Task: estimate the DFT (r2SCAN) result for Y2HgTe4 (space group Pm).
Answer: E_f -1.19 eV per atom

Task: estimate the r2SCANh result for Tl2PtS2 (space group Pbam).
Answer: E_f -0.49 eV per atom

Experimentally, OsSi2 (Cmce) has a formation enthalpy of -24.6 kcal/mol (298 K).
Q: What does DFT-PBE give for OsSi2 (space group Fm-3m)?
A: The E_f is -0.10 eV per atom.

Q: What does r2SCAN+U give for Li2V(PO4)F2 (space group P-1)?
A: The E_f is -2.80 eV per atom.

Measurements on Mn(OH)2 (P-3m1) find a formation enthalpy of -695.4 kJ/mol (298 K, precipitate).
Task: estimate the DFT (r2SCAN) result for brucite-type Mn(OH)2.
Answer: E_f -1.39 eV per atom

Task: estimate the DFT (r2SCAN) result for TlAlMo2O8 (space group P-3m1).
Answer: E_f -2.25 eV per atom

Q: What does DFT-PBE give for Eu2Pt2SiP (space group P-6m2)?
A: The E_f is -1.11 eV per atom.

As measured, TiCl2 (CdI2 type, P-3m1) has a formation enthalpy of -1.78 eV/atom.
Task: estimate the r2SCAN+U+rVV10 result for TiCl2 (space group Fd-3m).
Answer: E_f -1.87 eV per atom

Q: What does DFT (r2SCAN) give for chalcopyrite GaAlAs2 (space group I-42d)?
A: The E_f is -0.54 eV per atom.

Q: What does r2SCAN+rVV10 give for RaPtI6 (space group P42/m)?
A: The E_f is -0.85 eV per atom.

Q: What does DFT (r2SCAN) give for Ba2FeSbO6 (space group R-3m)?
A: The E_f is -2.31 eV per atom.

As measured, CoF2 (P42/mnm) has a formation enthalpy of -159 kcal/mol, or -2.3 eV/atom (single crystal, 298 K).
Q: What does r2SCAN+U give for CoF2 (space group I-42d)?
A: The E_f is -2.11 eV per atom.

Q: What does DFT (r2SCAN) give for LiRuB (space group P4/nmm) (NM calculation)?
A: The E_f is -0.26 eV per atom.

Task: estimate the r2SCAN+U result for Ba3MoTc2O9 (space group P4/mmm).
Answer: E_f -2.54 eV per atom

Q: What does DFT (r2SCAN) give for ordered Mg0.5Zn0.5MnIr2 (space group P4/mmm)?
A: The E_f is -0.37 eV per atom.

Task: estimate the DFT-PBEsol result for LaCoH3 (space group Cmcm).
Answer: E_f -0.43 eV per atom

Q: What does DFT (r2SCAN) give for Y2NiAl (space group Amm2)?
A: The E_f is -0.36 eV per atom.

Q: What does DFT-PBE give for Sc2TiAlGe (space group P4mm)?
A: The E_f is -0.57 eV per atom.

Q: What does hybrid DFT (HSE06) give for Pd2OCl2 (space group I41/amd)?
A: The E_f is -0.62 eV per atom.

Task: estimate the DFT (r2SCAN) result for CrCoSb2 (space group P-3m1).
Answer: E_f -0.10 eV per atom

Q: What does DFT (r2SCAN) give for ordered Y2MgSe1.5S2.5 (space group R3m)?
A: The E_f is -2.10 eV per atom.

Task: estimate the DFT-PBE result for LaNi2O4 (space group I41/a).
Answer: E_f -1.78 eV per atom

Task: estimate the DFT (r2SCAN) result for ZrRu6P4 (space group P-6m2).
Answer: E_f -0.78 eV per atom

Q: What does r2SCAN+rVV10 give for (H3O)2Sr(SO4)2 (space group P-3)?
A: The E_f is -1.59 eV per atom.